{"compound": "InNO4", "space_group": "P3221", "system": "-3% uniaxial strain along [11-20], other dimensions held", "method": "HSE06@PBE", "calculated band gap [eV]": 3.5}
{"compound": "Sr2Zr2P3Cl3", "space_group": "Amm2", "system": "at 0.5 GPa", "method": "DFT-PBEsol", "remark": "doubtful", "DOS near EF (about ±0.2 eV) [states/eV per atom]": 0.107}